We ran r2SCAN+U+rVV10 on NiV2O6 (C2/c) and found that its largest atomic moment is 1.69 μB, its magnetisation is 0.00 T and its lead of parallel spins over the best other order is -2 meV per magnetic atom.

We ran r2SCAN on Sn2MgO5 (Cmcm, No. 63) and found that its density is 5.46 g/cm³, its energy above competing phases is 57 meV/atom and its cohesive energy is 4.87 eV/atom.

When Ir4LaRbGe2Si2(001) (P4/mmm, No. 123) is calculated with r2SCAN, the work function is 1.02 eV.

We ran r2SCAN+D4 on WTe2S2O15 (P-1, No. 2) and found that its volume is 12.5 Å³/atom.

We ran r2SCAN on gamma′-vanadium pentoxide (Pnma, No. 62) and found that its shear modulus is 21 GPa and its Young's modulus is 52 GPa.

When La2CuAlO6 (R-3) is calculated with r2SCAN, the density is 6.82 g/cm³, the energy above competing phases is 51 meV/atom and the cohesive energy is 6.13 eV/atom.

We ran r2SCAN on SnZrSr2Si2O10 (P-1, No. 2) and found that its density is 4.72 g/cm³, its energy above competing phases is 11 meV/atom and its cohesive energy is 6.23 eV/atom.

When AlTm3O6 (Cmc2_1, No. 36) is calculated with HSE06 (remark: 4f levels left out), the theoretical band gap is 6.01 eV.

When Ni2Co10Ta3Ge (Fmmm, No. 69) is calculated with r2SCAN, the bulk modulus is 239 GPa.

When PdH (F-43m) is calculated with r2SCAN, the mean surface energy of the equilibrium shape is 0.95 J/m², the flatness of the equilibrium shape is 1, the elongation of the equilibrium shape is 1, the sphericity of the equilibrium shape is 0.87 and the formation energy of a 5 nm particle is -0.034 eV per atom.

When Hf2InSc2N3 (P6_3/mmc, No. 194) is calculated with r2SCAN, the density is 8.92 g/cm³, the cohesive energy is 6.34 eV/atom and the states at Fermi level is 0.557 per eV per atom.

In the lab, Sb2Se3 (Pnma) shows a density of 5.8 g/cm³ (orthorhombic) and a cohesive energy of 2.82 eV per atom (heats of formation). We ran r2SCAN+rVV10 on antimonselite (antimony selenide) and found that its density is 5.74 g/cm³, its energy above competing phases is -51 meV/atom and its cohesive energy is 3.03 eV/atom.

When Ga2SbAsSe2 (P3m1) is calculated with r2SCAN, the volume is 28.4 Å³/atom.

When HfSr2O4(001) (P4_2/ncm, No. 138) is calculated with r2SCAN, the ionization potential is 4.35 eV.

We ran r2SCAN on Ti3Mg4N6 (R-3m, No. 166) and found that its density is 3.91 g/cm³, its energy above competing phases is 23 meV/atom, its cohesive energy is 5.24 eV/atom and its states at Fermi level is 0.13 per eV per atom.

When CoNi2KO4 (Cmmm, No. 65) is calculated with r2SCAN+U+rVV10, the shear modulus is 103 GPa and the Young's modulus is 260 GPa.